Relaxed structures from a DFT study of SiHMe3 adsorbed on bare Pd(111)

They can include metastable forms and reference structures, such as a clean host or a free molecule. Learned potentials proposed many of the starting structures, and made any amorphous part.

A slab (C3H10Pd64Si), relaxed in r2SCAN+rVV10 with the first 32 atoms held:
78
Lattice="11.0037 0 0 -5.5019 9.5295 0 0 0 28" pbc="T T F"
Pd 0 1.589 5
Pd 2.751 1.589 5
Pd 5.503 1.589 5
Pd 8.254 1.589 5
Pd -1.375 3.971 5
Pd 1.375 3.971 5
Pd 4.127 3.971 5
Pd 6.878 3.971 5
Pd -2.751 6.354 5
Pd 0 6.354 5
Pd 2.751 6.354 5
Pd 5.503 6.354 5
Pd -4.127 8.736 5
Pd -1.375 8.736 5
Pd 1.375 8.736 5
Pd 4.127 8.736 5
Pd 1.375 0.794 7.246
Pd 4.127 0.794 7.246
Pd 6.878 0.794 7.246
Pd 9.629 0.794 7.246
Pd 0 3.177 7.246
Pd 2.751 3.177 7.246
Pd 5.503 3.177 7.246
Pd 8.254 3.177 7.246
Pd -1.375 5.559 7.246
Pd 1.375 5.559 7.246
Pd 4.127 5.559 7.246
Pd 6.878 5.559 7.246
Pd -2.751 7.942 7.246
Pd 0 7.942 7.246
Pd 2.751 7.942 7.246
Pd 5.503 7.942 7.246
Pd 0.003 0.001 9.48
Pd 5.504 -0.001 9.481
Pd -1.372 2.382 9.483
Pd 1.377 2.382 9.481
Pd 4.129 2.382 9.48
Pd 6.88 2.382 9.481
Pd -2.747 4.763 9.48
Pd 0.002 4.763 9.482
Pd 2.753 4.763 9.478
Pd 5.505 4.764 9.48
Pd -4.124 7.146 9.481
Pd -1.374 7.146 9.48
Pd 1.378 7.146 9.48
Pd 4.13 7.146 9.48
Pd -2.749 9.528 9.48
Pd 2.754 9.528 9.48
Pd 0.012 1.574 11.742
Pd 2.769 1.579 11.736
Pd 5.514 1.581 11.74
Pd 8.259 1.578 11.737
Pd -1.37 3.968 11.741
Pd 1.395 3.969 11.741
Pd 4.143 3.964 11.738
Pd 6.886 3.964 11.739
Pd 5.515 6.346 11.741
Pd -2.741 6.35 11.738
Pd 0.013 6.354 11.735
Pd 2.766 6.35 11.738
Pd -4.112 8.725 11.738
Pd -1.362 8.73 11.739
Pd 1.387 8.729 11.738
Pd 4.136 8.724 11.738
H 0.295 1.505 13.872
H -1.302 4.208 13.87
H 1.738 4.168 13.913
C 0.203 1.497 14.979
C -1.352 4.139 14.977
C 1.709 4.161 15.022
H 10.293 0.949 15.221
H 8.729 3.61 15.224
H -1.43 5.165 15.346
H 1.73 5.205 15.343
H 1.058 0.93 15.354
H 2.631 3.678 15.356
Si 0.176 3.26 15.601
H 0.15 3.246 17.092

A slab (C3H10Pd64Si), relaxed in r2SCAN+rVV10 with the first 32 atoms held:
78
Lattice="11.0037 0 0 -5.5019 9.5295 0 0 0 28" pbc="T T F"
Pd 0 1.589 5
Pd 2.751 1.589 5
Pd 5.503 1.589 5
Pd 8.254 1.589 5
Pd -1.375 3.971 5
Pd 1.375 3.971 5
Pd 4.127 3.971 5
Pd 6.878 3.971 5
Pd -2.751 6.354 5
Pd 0 6.354 5
Pd 2.751 6.354 5
Pd 5.503 6.354 5
Pd -4.127 8.736 5
Pd -1.375 8.736 5
Pd 1.375 8.736 5
Pd 4.127 8.736 5
Pd 1.375 0.794 7.246
Pd 4.127 0.794 7.246
Pd 6.878 0.794 7.246
Pd 9.629 0.794 7.246
Pd 0 3.177 7.246
Pd 2.751 3.177 7.246
Pd 5.503 3.177 7.246
Pd 8.254 3.177 7.246
Pd -1.375 5.559 7.246
Pd 1.375 5.559 7.246
Pd 4.127 5.559 7.246
Pd 6.878 5.559 7.246
Pd -2.751 7.942 7.246
Pd 0 7.942 7.246
Pd 2.751 7.942 7.246
Pd 5.503 7.942 7.246
Pd 8.255 0.001 9.481
Pd 1.38 2.383 9.475
Pd 4.132 2.381 9.479
Pd 6.882 2.38 9.485
Pd 9.628 2.381 9.475
Pd -2.75 4.765 9.48
Pd 0.004 4.762 9.482
Pd 2.752 4.762 9.485
Pd 5.504 4.763 9.48
Pd -4.124 7.148 9.485
Pd -1.373 7.145 9.482
Pd 1.378 7.146 9.481
Pd 4.128 7.143 9.479
Pd -5.498 9.525 9.475
Pd -2.75 9.527 9.482
Pd 0.002 9.528 9.482
Pd 0.012 1.582 11.715
Pd 2.77 1.581 11.731
Pd 5.513 1.58 11.741
Pd -1.367 3.969 11.732
Pd 1.389 3.964 11.749
Pd 4.141 3.963 11.741
Pd 6.888 3.965 11.741
Pd -2.738 6.344 11.741
Pd 0.012 6.347 11.739
Pd 2.763 6.346 11.739
Pd 5.512 6.342 11.74
Pd -1.361 8.727 11.739
Pd 1.386 8.725 11.739
Pd 4.135 8.721 11.73
Pd 8.263 1.581 11.75
Pd -4.113 8.725 11.75
H 9.203 1.52 13.834
H 0.879 2.979 13.845
H -4.703 9.456 13.825
C 9.193 1.503 14.942
C -4.692 9.442 14.934
C 0.876 2.976 14.953
H 8.622 0.623 15.246
H 5.803 8.528 15.249
H -3.647 9.386 15.248
H 8.657 2.396 15.274
H 1.919 2.987 15.277
H 0.403 3.906 15.277
Si -0.042 1.461 15.555
H -0.043 1.452 17.047

A slab (C3H10Pd64Si), relaxed in r2SCAN+rVV10 with the first 32 atoms held:
78
Lattice="11.0037 0 0 -5.5019 9.5295 0 0 0 28" pbc="T T F"
Pd 0 1.589 5
Pd 2.751 1.589 5
Pd 5.503 1.589 5
Pd 8.254 1.589 5
Pd -1.375 3.971 5
Pd 1.375 3.971 5
Pd 4.127 3.971 5
Pd 6.878 3.971 5
Pd -2.751 6.354 5
Pd 0 6.354 5
Pd 2.751 6.354 5
Pd 5.503 6.354 5
Pd -4.127 8.736 5
Pd -1.375 8.736 5
Pd 1.375 8.736 5
Pd 4.127 8.736 5
Pd 1.375 0.794 7.246
Pd 4.127 0.794 7.246
Pd 6.878 0.794 7.246
Pd 9.629 0.794 7.246
Pd 0 3.177 7.246
Pd 2.751 3.177 7.246
Pd 5.503 3.177 7.246
Pd 8.254 3.177 7.246
Pd -1.375 5.559 7.246
Pd 1.375 5.559 7.246
Pd 4.127 5.559 7.246
Pd 6.878 5.559 7.246
Pd -2.751 7.942 7.246
Pd 0 7.942 7.246
Pd 2.751 7.942 7.246
Pd 5.503 7.942 7.246
Pd 2.752 0.001 9.48
Pd -1.374 2.379 9.479
Pd 1.377 2.382 9.482
Pd 4.129 2.381 9.482
Pd 6.88 2.382 9.481
Pd -2.749 4.766 9.481
Pd 0.004 4.762 9.476
Pd 2.751 4.762 9.483
Pd 5.503 4.764 9.482
Pd -4.122 7.145 9.485
Pd -1.376 7.146 9.476
Pd 1.38 7.148 9.475
Pd 4.131 7.146 9.479
Pd -5.499 9.528 9.481
Pd 0.004 9.528 9.481
Pd 2.753 9.527 9.483
Pd 0.011 1.578 11.74
Pd 2.764 1.581 11.74
Pd 5.515 1.583 11.739
Pd 8.264 1.58 11.739
Pd -1.367 3.958 11.728
Pd 1.389 3.961 11.748
Pd 4.141 3.963 11.74
Pd 6.887 3.961 11.739
Pd 0.014 6.35 11.717
Pd 2.77 6.347 11.733
Pd 5.513 6.346 11.741
Pd -4.115 8.731 11.741
Pd -1.365 8.736 11.733
Pd 1.39 8.73 11.745
Pd 4.141 8.728 11.741
Pd -2.741 6.347 11.751
H 0.503 4.324 13.83
H -1.846 6.249 13.82
H 1.008 7.356 13.861
C 0.52 4.321 14.939
C -1.875 6.235 14.929
C 0.981 7.349 14.967
H 1.552 4.139 15.248
H -2.559 5.436 15.225
H -0.091 3.475 15.263
H -2.294 7.191 15.253
H 2.012 7.225 15.309
H 0.626 8.331 15.288
Si -0.131 5.964 15.557
H -0.148 5.952 17.049

A slab (C3H10Pd64Si), relaxed in r2SCAN+rVV10 with the first 32 atoms held:
78
Lattice="11.0037 0 0 -5.5019 9.5295 0 0 0 28" pbc="T T F"
Pd 0 1.589 5
Pd 2.751 1.589 5
Pd 5.503 1.589 5
Pd 8.254 1.589 5
Pd -1.375 3.971 5
Pd 1.375 3.971 5
Pd 4.127 3.971 5
Pd 6.878 3.971 5
Pd -2.751 6.354 5
Pd 0 6.354 5
Pd 2.751 6.354 5
Pd 5.503 6.354 5
Pd -4.127 8.736 5
Pd -1.375 8.736 5
Pd 1.375 8.736 5
Pd 4.127 8.736 5
Pd 1.375 0.794 7.246
Pd 4.127 0.794 7.246
Pd 6.878 0.794 7.246
Pd 9.629 0.794 7.246
Pd 0 3.177 7.246
Pd 2.751 3.177 7.246
Pd 5.503 3.177 7.246
Pd 8.254 3.177 7.246
Pd -1.375 5.559 7.246
Pd 1.375 5.559 7.246
Pd 4.127 5.559 7.246
Pd 6.878 5.559 7.246
Pd -2.751 7.942 7.246
Pd 0 7.942 7.246
Pd 2.751 7.942 7.246
Pd 5.503 7.942 7.246
Pd 0 0.002 9.48
Pd 8.247 0.001 9.486
Pd -1.375 2.384 9.485
Pd 1.375 2.383 9.479
Pd 4.126 2.382 9.478
Pd 6.878 2.384 9.479
Pd -2.75 4.765 9.488
Pd -0.002 4.768 9.495
Pd 2.749 4.763 9.48
Pd 5.503 4.764 9.479
Pd -4.125 7.147 9.481
Pd -1.377 7.146 9.494
Pd 1.373 7.147 9.491
Pd 4.126 7.147 9.476
Pd -2.746 9.527 9.485
Pd 0 9.528 9.493
Pd 0.007 1.582 11.742
Pd 2.752 1.589 11.74
Pd 5.503 1.604 11.738
Pd 8.261 1.586 11.74
Pd 1.383 3.965 11.741
Pd 4.132 3.968 11.738
Pd 6.878 3.969 11.741
Pd -2.766 6.344 11.747
Pd 2.774 6.34 11.741
Pd 5.504 6.35 11.739
Pd -4.126 8.735 11.74
Pd 4.136 8.729 11.735
Pd -1.376 3.963 11.796
Pd 0.009 6.322 11.776
Pd 1.406 8.742 11.77
Pd -1.401 8.75 11.773
H -0.006 7.953 12.554
Si -1.415 3.93 14.105
H 8.163 1.88 14.354
H 1.059 3.705 14.415
H 7.306 4.896 14.445
H -2.477 6.18 14.396
H 9.884 1.469 14.458
H 0.568 5.405 14.496
C 9.135 2.217 14.733
C -2.679 5.162 14.747
C 0.28 4.387 14.774
H 9.07 2.246 15.828
H -2.644 5.175 15.843
H 0.262 4.325 15.869

A slab (C3H10Pd64Si), relaxed in r2SCAN+rVV10 with the first 32 atoms held:
78
Lattice="11.0037 0 0 -5.5019 9.5295 0 0 0 28" pbc="T T F"
Pd 0 1.589 5
Pd 2.751 1.589 5
Pd 5.503 1.589 5
Pd 8.254 1.589 5
Pd -1.375 3.971 5
Pd 1.375 3.971 5
Pd 4.127 3.971 5
Pd 6.878 3.971 5
Pd -2.751 6.354 5
Pd 0 6.354 5
Pd 2.751 6.354 5
Pd 5.503 6.354 5
Pd -4.127 8.736 5
Pd -1.375 8.736 5
Pd 1.375 8.736 5
Pd 4.127 8.736 5
Pd 1.375 0.794 7.246
Pd 4.127 0.794 7.246
Pd 6.878 0.794 7.246
Pd 9.629 0.794 7.246
Pd 0 3.177 7.246
Pd 2.751 3.177 7.246
Pd 5.503 3.177 7.246
Pd 8.254 3.177 7.246
Pd -1.375 5.559 7.246
Pd 1.375 5.559 7.246
Pd 4.127 5.559 7.246
Pd 6.878 5.559 7.246
Pd -2.751 7.942 7.246
Pd 0 7.942 7.246
Pd 2.751 7.942 7.246
Pd 5.503 7.942 7.246
Pd -0.001 0.002 9.479
Pd 2.755 0.001 9.487
Pd 5.501 -0.001 9.492
Pd -1.375 2.385 9.478
Pd 1.376 2.386 9.488
Pd 4.125 2.382 9.479
Pd 6.876 2.383 9.477
Pd -2.75 4.764 9.48
Pd -0.001 4.77 9.497
Pd 2.749 4.763 9.488
Pd 5.5 4.764 9.479
Pd -4.128 7.148 9.477
Pd -1.375 7.148 9.493
Pd 1.374 7.146 9.492
Pd 4.123 7.147 9.48
Pd 2.746 9.528 9.485
Pd 0.007 1.583 11.739
Pd 2.751 1.59 11.744
Pd 5.504 1.605 11.739
Pd 8.26 1.587 11.733
Pd -1.373 3.967 11.743
Pd 4.133 3.97 11.742
Pd 6.883 3.966 11.735
Pd -2.766 6.346 11.741
Pd 2.773 6.34 11.744
Pd 5.507 6.349 11.738
Pd -4.129 8.732 11.74
Pd 4.134 8.733 11.736
Pd 1.381 3.965 11.801
Pd 0.002 6.326 11.778
Pd -1.4 8.749 11.774
Pd 1.406 8.745 11.769
H -0.004 7.957 12.557
Si 1.363 3.962 14.113
H 1.484 1.484 14.445
H 3.11 2.192 14.402
H -1.037 3.319 14.405
H -0.849 5.083 14.445
H 2.014 6.357 14.431
H 3.443 5.307 14.452
C 2.083 2.348 14.75
C -0.395 4.136 14.752
C 2.397 5.387 14.764
H 2.104 2.374 15.847
H -0.384 4.109 15.848
H 2.371 5.375 15.861

A slab (C3H10Pd64Si), relaxed in rev-vdW-DF2 with the first 32 atoms held:
78
Lattice="11.0752 0 0 -5.5376 9.5914 0 0 0 28.182" pbc="T T F"
Pd 0 1.599 5.033
Pd 2.769 1.599 5.033
Pd 5.539 1.599 5.033
Pd 8.308 1.599 5.033
Pd -1.384 3.997 5.033
Pd 1.384 3.997 5.033
Pd 4.154 3.997 5.033
Pd 6.923 3.997 5.033
Pd -2.769 6.395 5.033
Pd 0 6.395 5.033
Pd 2.769 6.395 5.033
Pd 5.539 6.395 5.033
Pd -4.154 8.793 5.033
Pd -1.384 8.793 5.033
Pd 1.384 8.793 5.033
Pd 4.154 8.793 5.033
Pd 1.384 0.799 7.293
Pd 4.154 0.799 7.293
Pd 6.923 0.799 7.293
Pd 9.692 0.799 7.293
Pd 0 3.198 7.293
Pd 2.769 3.198 7.293
Pd 5.539 3.198 7.293
Pd 8.308 3.198 7.293
Pd -1.384 5.595 7.293
Pd 1.384 5.595 7.293
Pd 4.154 5.595 7.293
Pd 6.923 5.595 7.293
Pd -2.769 7.994 7.293
Pd 0 7.994 7.293
Pd 2.769 7.994 7.293
Pd 5.539 7.994 7.293
Pd -0.002 0.004 9.54
Pd 2.766 0.002 9.54
Pd 5.535 0.002 9.541
Pd 8.305 0.002 9.54
Pd -1.385 2.401 9.543
Pd 1.381 2.401 9.542
Pd 4.151 2.4 9.54
Pd 6.92 2.4 9.54
Pd -2.77 4.797 9.54
Pd -0.002 4.796 9.542
Pd 2.766 4.797 9.539
Pd 5.536 4.798 9.54
Pd -1.387 7.196 9.54
Pd 1.383 7.195 9.539
Pd 4.152 7.195 9.539
Pd 6.919 7.195 9.54
Pd 0.003 1.591 11.816
Pd 2.776 1.595 11.806
Pd 5.54 1.597 11.811
Pd 8.305 1.595 11.807
Pd -1.387 3.999 11.816
Pd 1.393 4 11.814
Pd 4.16 3.995 11.808
Pd 6.922 3.995 11.809
Pd -2.767 6.397 11.809
Pd 0.003 6.4 11.806
Pd 2.774 6.397 11.807
Pd 5.541 6.393 11.812
Pd -4.148 8.789 11.809
Pd -1.381 8.792 11.811
Pd 1.387 8.792 11.81
Pd 4.154 8.788 11.808
H 0.076 1.449 14.04
H -1.465 4.109 14.037
H 1.615 4.113 14.042
C 0.074 1.449 15.157
C -1.466 4.111 15.155
C 1.61 4.114 15.159
H 0.966 0.892 15.478
H 10.256 0.891 15.475
H 2.539 3.621 15.483
H 8.68 3.617 15.475
H -1.503 5.164 15.472
H 1.644 5.167 15.478
Si 0.072 3.225 15.772
H 0.069 3.225 17.272

A slab (C3H10Pd64Si), relaxed in vdW-DF2 with the first 32 atoms held:
78
Lattice="11.5682 0 0 -5.7841 10.0183 0 0 0 29.4364" pbc="T T F"
Pd 0 1.671 5.257
Pd 2.892 1.671 5.257
Pd 5.785 1.671 5.257
Pd 8.677 1.671 5.257
Pd -1.446 4.175 5.257
Pd 1.445 4.175 5.257
Pd 4.339 4.175 5.257
Pd 7.231 4.175 5.257
Pd -2.892 6.68 5.257
Pd 0 6.68 5.257
Pd 2.892 6.68 5.257
Pd 5.785 6.68 5.257
Pd -4.339 9.184 5.257
Pd -1.446 9.184 5.257
Pd 1.445 9.184 5.257
Pd 4.339 9.184 5.257
Pd 1.445 0.835 7.618
Pd 4.339 0.835 7.618
Pd 7.231 0.835 7.618
Pd 10.123 0.835 7.618
Pd 0 3.34 7.618
Pd 2.892 3.34 7.618
Pd 5.785 3.34 7.618
Pd 8.677 3.34 7.618
Pd -1.446 5.844 7.618
Pd 1.445 5.844 7.618
Pd 4.339 5.844 7.618
Pd 7.231 5.844 7.618
Pd -2.892 8.349 7.618
Pd 0 8.349 7.618
Pd 2.892 8.349 7.618
Pd 5.785 8.349 7.618
Pd 0 0.001 9.961
Pd 2.891 0.001 9.962
Pd 5.783 0.001 9.964
Pd 8.676 0 9.962
Pd -1.446 2.506 9.964
Pd 1.445 2.506 9.963
Pd 4.338 2.506 9.962
Pd 7.229 2.506 9.962
Pd -2.892 5.01 9.961
Pd -0.001 5.009 9.964
Pd 2.891 5.01 9.961
Pd 5.784 5.011 9.962
Pd -4.339 7.514 9.963
Pd -1.447 7.515 9.962
Pd 1.446 7.515 9.962
Pd 4.338 7.514 9.962
Pd 0.007 1.659 12.331
Pd 2.904 1.663 12.329
Pd 5.791 1.665 12.333
Pd 8.678 1.663 12.328
Pd -1.445 4.174 12.331
Pd 1.459 4.174 12.331
Pd 4.349 4.17 12.331
Pd 7.234 4.17 12.331
Pd -2.886 6.678 12.331
Pd 0.007 6.681 12.328
Pd 2.902 6.678 12.33
Pd 5.792 6.675 12.334
Pd -4.328 9.177 12.331
Pd -1.438 9.18 12.334
Pd 1.453 9.18 12.333
Pd 4.344 9.176 12.33
H 0.015 1.528 14.792
H -1.555 4.244 14.793
H 1.584 4.245 14.788
C 0.017 1.549 15.894
C -1.535 4.236 15.895
C 1.568 4.236 15.89
H 0.903 1.001 16.227
H 10.7 1.001 16.23
H 2.486 3.744 16.224
H 9.117 3.744 16.232
H -1.566 5.277 16.227
H 1.6 5.277 16.223
Si 0.017 3.341 16.509
H 0.02 3.342 17.997

A slab (C3H10Pd64Si), relaxed in rev-vdW-DF2 with the first 32 atoms held:
78
Lattice="11.0752 0 0 -5.5376 9.5914 0 0 0 28.182" pbc="T T F"
Pd 0 1.599 5.033
Pd 2.769 1.599 5.033
Pd 5.539 1.599 5.033
Pd 8.308 1.599 5.033
Pd -1.384 3.997 5.033
Pd 1.384 3.997 5.033
Pd 4.154 3.997 5.033
Pd 6.923 3.997 5.033
Pd -2.769 6.395 5.033
Pd 0 6.395 5.033
Pd 2.769 6.395 5.033
Pd 5.539 6.395 5.033
Pd -4.154 8.793 5.033
Pd -1.384 8.793 5.033
Pd 1.384 8.793 5.033
Pd 4.154 8.793 5.033
Pd 1.384 0.799 7.293
Pd 4.154 0.799 7.293
Pd 6.923 0.799 7.293
Pd 9.692 0.799 7.293
Pd 0 3.198 7.293
Pd 2.769 3.198 7.293
Pd 5.539 3.198 7.293
Pd 8.308 3.198 7.293
Pd -1.384 5.595 7.293
Pd 1.384 5.595 7.293
Pd 4.154 5.595 7.293
Pd 6.923 5.595 7.293
Pd -2.769 7.994 7.293
Pd 0 7.994 7.293
Pd 2.769 7.994 7.293
Pd 5.539 7.994 7.293
Pd -0.003 0.004 9.539
Pd 2.77 0 9.544
Pd 8.298 0.003 9.544
Pd -1.386 2.405 9.547
Pd 1.382 2.4 9.539
Pd 4.15 2.4 9.539
Pd 6.92 2.401 9.538
Pd 2.764 4.797 9.539
Pd 5.536 4.797 9.539
Pd -4.155 7.195 9.54
Pd 1.379 7.195 9.55
Pd 4.15 7.196 9.536
Pd 5.534 0.001 9.552
Pd -2.768 4.796 9.551
Pd -0.008 4.8 9.557
Pd -1.388 7.195 9.552
Pd 0.001 1.598 11.81
Pd 2.764 1.603 11.813
Pd 5.533 1.618 11.81
Pd 8.308 1.601 11.805
Pd 1.386 3.995 11.809
Pd 4.152 3.998 11.81
Pd 6.919 3.998 11.811
Pd -2.788 6.389 11.813
Pd 0.001 6.369 11.843
Pd 2.785 6.386 11.811
Pd 5.535 6.395 11.81
Pd -4.158 8.795 11.811
Pd -1.415 8.81 11.844
Pd 1.408 8.804 11.841
Pd 4.156 8.791 11.805
Pd -1.388 3.992 11.894
H -0.008 8.007 12.636
Si -1.403 3.954 14.231
H 8.539 1.717 14.502
H 1.092 4.078 14.55
H -2.77 6.045 14.546
H -0.761 1.544 14.572
H 7.265 4.596 14.578
H 0.362 5.704 14.63
C 9.469 2.188 14.864
C 0.217 4.647 14.906
C -2.832 4.998 14.886
H 9.425 2.215 15.969
H 0.194 4.579 16.009
H -2.793 4.997 15.991

A slab (C3H10Pd64Si), relaxed in vdW-DF2 with the first 32 atoms held:
78
Lattice="11.5682 0 0 -5.7841 10.0183 0 0 0 29.4364" pbc="T T F"
Pd 0 1.671 5.257
Pd 2.892 1.671 5.257
Pd 5.785 1.671 5.257
Pd 8.677 1.671 5.257
Pd -1.446 4.175 5.257
Pd 1.445 4.175 5.257
Pd 4.339 4.175 5.257
Pd 7.231 4.175 5.257
Pd -2.892 6.68 5.257
Pd 0 6.68 5.257
Pd 2.892 6.68 5.257
Pd 5.785 6.68 5.257
Pd -4.339 9.184 5.257
Pd -1.446 9.184 5.257
Pd 1.445 9.184 5.257
Pd 4.339 9.184 5.257
Pd 1.445 0.835 7.618
Pd 4.339 0.835 7.618
Pd 7.231 0.835 7.618
Pd 10.123 0.835 7.618
Pd 0 3.34 7.618
Pd 2.892 3.34 7.618
Pd 5.785 3.34 7.618
Pd 8.677 3.34 7.618
Pd -1.446 5.844 7.618
Pd 1.445 5.844 7.618
Pd 4.339 5.844 7.618
Pd 7.231 5.844 7.618
Pd -2.892 8.349 7.618
Pd 0 8.349 7.618
Pd 2.892 8.349 7.618
Pd 5.785 8.349 7.618
Pd -0.005 0.007 9.959
Pd 2.893 0 9.965
Pd 5.781 0.001 9.976
Pd 8.669 0.004 9.962
Pd -1.447 2.522 9.982
Pd 1.444 2.506 9.957
Pd 4.334 2.507 9.958
Pd 7.227 2.509 9.955
Pd -2.882 5.004 9.986
Pd -0.017 5.007 9.991
Pd 2.884 5.011 9.957
Pd 5.785 5.011 9.958
Pd -4.339 7.515 9.958
Pd -1.449 7.516 9.972
Pd 1.438 7.514 9.971
Pd 4.334 7.517 9.957
Pd 0.005 1.669 12.327
Pd 2.888 1.675 12.333
Pd 5.78 1.693 12.328
Pd 8.678 1.674 12.313
Pd 1.449 4.171 12.322
Pd 4.34 4.176 12.327
Pd 7.23 4.175 12.326
Pd -2.915 6.674 12.325
Pd 2.915 6.666 12.33
Pd 5.784 6.678 12.329
Pd -4.345 9.187 12.331
Pd 4.341 9.184 12.325
Pd 0.004 6.643 12.365
Pd -1.484 9.206 12.377
Pd 1.482 9.194 12.372
Pd -1.448 4.169 12.548
H -0.017 8.365 13.056
Si -1.456 4.155 14.943
H 9.01 1.902 15.236
H -0.796 1.745 15.285
H 1.041 4.322 15.266
H 7.693 4.784 15.287
H 0.299 5.929 15.318
H -2.857 6.232 15.256
C 9.932 2.375 15.586
C 0.168 4.883 15.61
C -2.909 5.193 15.595
H 9.903 2.405 16.683
H 0.144 4.835 16.706
H -2.873 5.192 16.692
